Computed values

Within DFT (r2SCAN), Ta8B3P (P422, no. 89) is found to have a volumetric mass density of 14.85 g cm⁻³, a mean nearest-neighbour (NN) spacing of 2.446 Å, a lattice constant a of 5.859 Å, a lattice parameter c of 4.922 Å, a mean bond length at the B site for 10-fold coordination of 2.480 Å and a mean bond length at the P site for 10-fold coordination of 2.549 Å.